DFT results

U₂SbAs₃ [P4̄m2, no. 115]
functional: r²SCAN
ρ_calc: 9.71 g/cm^3
formation energy with respect to competing phases: 22 meV atom⁻¹
crystal binding energy relative to isolated atoms: 4.51 eV atom⁻¹
density of states at the Fermi level: 0.36 per eV per atom